Simulation summary

r2SCAN meta-GGA predicts that Sc2Rh12Si7 (P-3, No. 147) has a Sc-3d N(E_F) per eV per Sc atom of 0.34, a Rh-4d N(E_F) per eV per Rh atom of 0.29 and a Si-3p N(E_F) per eV per Si atom of 0.18.
r2SCAN meta-GGA predicts that Hf2NiPd3Al2 (P3m1) has a mean atomic volume of 16.2 Å³ per atom.